Calculated properties

HSE06 (partly with r2SCAN force constants) + T-matrix and Boltzmann transport gives a La-on-C substitution (La_C) in 4H-silicon carbide (4H polytype, off-center La on the hexagonal C site, charge state -1, free-carrier scattering neglected, defect concentration 1×10²⁰ cm⁻³, directionally averaged) (remark: the same calculation in r2SCAN missed its lab check on dopants that give free carriers; the defect's scattering is probably a little low; from a small supercell, whose images affect the defect strongly) a lattice thermal conductivity at 300 K (with only the defect's force-constant change) of 203 W/(m K).